DFT results

formula & symmetry & system & theory & remark & result \\
\hline
substrate-free Hf$_{0.5}$Zr$_{0.5}$O$_{2}$ film 6 cation layers thick, cut parallel to the (100) plane of the antipolar Pbca crystal & - & indexing cell 10.0 × 5.2 × 5.1 Å, alternate-plane Hf/Zr order, substitution per face: 1 × (2 F for one O) per 27 Å² & one-shot HSE06 on r²SCAN+rVV10 orbitals and geometries & not checked against measurements & E$_{surf}$ (mean of both faces, relative to the crystal and free HF and H2O at 0 K) 0.36 J m-2; energy with respect to the bulk monoclinic (P21/c) phase and isolated HF and H$_{2}$O molecules at 0 K 154.5 meV per cation; total energy of the corresponding bulk phase relative to the bulk m-phase (P21/c) 54.8 meV per cation; ΔE per O → 2 F exchange vs. the bare slab (HF in, H$_{2}$O out, negative if favorable) -2.461 eV; IP − IP_bare (each from the bulk valence band edge and averaged over both faces) 1.18 eV \\
β-Si$_{3}$N$_{4}$ & - & Ge on the Si site neighboring a N vacancy defect (Ge$_\text{Si}$–Vac$_\text{N}$), charge -2, spin 1/2, on the N site with 3 Si at a mean 1.74 Å, about Cs symmetry, nucleus: Si with 3 N at 1.75 to 1.80 Å and 1 Ge at 2.43 Å, 2.43 Å from the atom with the most spin, mean of 2 alike & r²SCAN on HSE06 geometries & - & spin-up minus spin-down electron count in the atom's Voronoi cell 0.120 electrons \\
monoclinic HfO$_{2}$ & P2$_{1}$/c, #14 & Sn on the Hf site neighboring an O vacancy defect (Sn$_\text{Hf}$–Vac$_\text{O}$), O site, CN = 3 (Hf), d$_{avg}$ = 2.08 Å, M = 1 μB (q = -1), 0 μB (q = -2) & DFT (r2SCAN) & - & generalised configuration coordinate offset ΔQ between the -1 and -2 charge states 2.10 amu^½ Å; ΔR$_{max}$ between charge states -1 and -2 0.13 Å \\
Co & P6$_{3}$/mmc, #194 & cleavage fracture on a (0001) plane decorated with Te_Co substitutional defects, Te areal density 4.78 nm⁻², i.e. 1 per 4 in-plane primitive cells, uncharged cell, interlayer spacing 1.98 Å at the cut & DFT (PBEsol) & not checked against measurements & change in rigid work of separation per Te atom relative to the pure crystal -1.83 eV; σ$_{max}$ of the rigid traction–separation curve 27.4 GPa; relative change in maximum cleavage stress compared with the pristine crystal -24.6 % \\
aqueous conversion of [CoF3(H2O)2]⁻ (trigonal bipyramidal, quartet) to [CoF3(H2O)3]⁻ (octahedral, quartet) & - & balanced with H2O(l) & LC-ωPBE-D3(BJ)/SMD//B3LYP-D4 with no outer waters & not checked against measurements & standard ΔG at 25 °C 25.3 kJ mol⁻¹ \\
the reaction CH2C* → CH2* + C* on Mo(111) & - & - & r²SCAN+rVV10//rev-vdW-DF2 & not checked against measurements & Δ$_{r}$E for separately adsorbed species 0.23 eV \\
amorphous InGaZnO4 (cooled at 3 K/ps) & - & O atom (bonded to 3 Ga; 3.56 Å from the defect) at an O vacancy holding one H (charge -1; as H on metal; the missing O was bonded to 1 In, 1 Ga and 2 Zn; nearest metals Ga at 1.2 Å, Ga at 1.7 Å, Ga at 2.8 Å, Zn at 3.0 Å and In at 3.3 Å) & DFT (r2SCAN) & such values missed their lab check; a learned potential made the glass; it may ionize in a larger cell; metals trap two of the electrons, and in HSE06 such forms are almost never as stable as charge +1 & ¹⁷O C_Q 3.69 MHz; η$_{Q}$ 0.84 \\
free-standing 1T-ZrS$_{2}$ ML with O$_{2}$ in place of one S atom & - & - & dielectric-dependent range-separated hybrid r²SCAN & the same atoms are lower as another defect; no stable state was found at the charge between them; such values missed their lab check & (2−/0) transition level above the valence band 2.55 eV; (2−/0) transition level below the conduction band 0.31 eV; (0/-2) charge transition level relative to the vacuum level -4.96 eV \\
gas-phase EI fragmentation SiOCl$_{2}$ + e⁻ → [SiOCl]⁺ + Cl + 2e⁻ & - & - & r²SCAN-D4//ωB97X-D3(BJ) & not checked against measurements & thermochemical onset at 0 K 13.66 eV \\
F adatom on the Ir(211) surface with an initial Si areal density of 16.4 nm⁻² & - & surface cell area 1.09 nm² & rev-vdW-DF2 & this method missed its lab check on clean surfaces; the surface itself rearranges; the layer is metastable & surface binding energy of the adsorbate, E$_{b}$ (negative if bound) -5.58 eV; change in E$_{ads}$ with respect to the pristine surface (positive = less strongly bound) -1.33 eV \\
silicon (001) (clean, 2x1 reconstruction) & - & band of the bend of SiH bonded to two Cl and Ge (the higher in wavenumber of 2 such; one mode per cell) at the reacting site after the step SiH2Cl2(g) → SiHCl2* + H* (at neighbouring atoms of two dimers in one row (bare Ge and bare Ge)), cell area 2.4 nm² & rev-vdW-DF2 & not checked against measurements; the product may have lower forms & I$_{IR}$ per cell (E ⊥ surface) 9.8 km/mol \\
bcc W Σ33(554)[1$\bar{1}$0] STGB & - & - & DFT (r2SCAN) & not checked against measurements & work of separation per unit area 5.01 J m-2 \\